PI5 in P4/nmm, at 4 GPa by rev-vdW-DF2 (remark: doubtful) → DOS within ~0.4 eV of EF 0.637 states/eV per atom
NiGe2 in Cmce, +2.25% shear strain between [100] and [010] by r2SCAN meta-GGA → DOS within ~0.4 eV of EF 0.353 states/eV per atom, strain energy 0.846 meV per atom, shear component of the stress tensor 0.813 GPa